First-principles data

Calculations on VPtSSe₃ [P3m1, No. 156] with LDA yield a magnetic moment per atom of 0.18 Bohr magnetons per atom. With rev-vdW-DF2, we obtain for Ti₂FeAlO₆ [Pmm2, No. 25] a magnetic moment per atom of 0.55 Bohr magnetons per atom.